| Crystal | System | Method | Remark | Slab energy in excess of the bulk crystal and free NH3 at 0 K, divided by the total area of both surfaces [J m⁻²] | Total energy referenced to the bulk monoclinic (P21/c) crystal and isolated NH3 molecules at T = 0 K [meV per cation] |
|---|---|---|---|---|---|
| polar o-phase (Pca21) ZrO2 (001) film with 6 layers of metal ions and vacuum on both sides | polar axis c, with 2 NH3 taken up on each face per 27 Å² cell, faces named by its polarization as cut | r2SCAN on r2SCAN+rVV10 geometries | not checked against measurements; the film left that phase as it relaxed, and what it became depends on the search | 0.484 | 184.4 |